Within PET-MAD-S 1.6 (machine-learned potential), InGa2ZnBa (I-4m2, #119) is found to have a V/N of 23.7 Å3/atom.